Computed values

Within r²SCAN, Pd3Pt2Sb [Cmmm] is found to have a theoretical E<sub>g</sub> of 0.00 eV.